Formula; Case; Method; Remark; Change in aluminum 2p binding energy from its perfect-crystal value [eV]
alpha-alumina; O-site vacancy adjacent to O-site N (V_{O}–N_{O}), charge -1, atom: Al with 4 O at 1.86 to 2.02 Å and 1 N at 1.88 Å, 1.9 Å from the defect; HSE06 ΔSCF on r2SCAN geometries; such values missed their lab check, which had only other elements; -1.26